DFT results

low quartz (SiO2), Mg_{Si}-Mg_{Si} complex, net charge 0 e by r2SCAN meta-GGA (remark: such values missed their lab check) → initial-state chemical shift of the oxygen 1s binding energy for one atom 2.8 Å from the centre of the defect, referenced to the perfect lattice 2.05 eV, initial-state chemical shift of the silicon 2p binding energy for one atom 3.5 Å from the centre of the defect, referenced to the perfect lattice -0.47 eV, initial-state chemical shift of the silicon 2p binding energy for one atom 3.7 Å from the centre of the defect, referenced to the perfect lattice -1.25 eV, initial-state chemical shift of the silicon 2p binding energy for one atom 3.8 Å from the centre of the defect, referenced to the perfect lattice 0.40 eV, initial-state chemical shift of the oxygen 1s binding energy for one atom 3.8 Å from the centre of the defect, referenced to the perfect lattice -0.13 eV, initial-state chemical shift of the oxygen 1s binding energy for one atom 4.3 Å from the centre of the defect, referenced to the perfect lattice 0.09 eV
monoclinic HfO2, Ti_{i} center, net charge +4 e by r2SCAN meta-GGA (remark: such values missed their lab check) → oxygen 1s initial-state core-level shift (CLS) in binding energy with respect to the pristine crystal, for the one atom with the lower value among 2 inequivalent types 3.0 Å from the center of the defect 0.81 eV, O 1s BE shift vs. defect-free bulk in the initial-state approximation (single atom 3.0 Å from the defect centre, higher-valued of 2 environments at this distance) 0.88 eV, initial-state chemical shift of the oxygen 1s binding energy for one atom 3.3 Å from the centre of the defect, referenced to the perfect lattice 0.79 eV, initial-state chemical shift of the oxygen 1s binding energy for one atom 3.4 Å from the centre of the defect, referenced to the perfect lattice 0.80 eV, initial-state chemical shift of the oxygen 1s binding energy for one atom 3.8 Å from the centre of the defect, referenced to the perfect lattice 1.23 eV, initial-state chemical shift of the oxygen 1s binding energy for one atom 3.9 Å from the centre of the defect, referenced to the perfect lattice 1.21 eV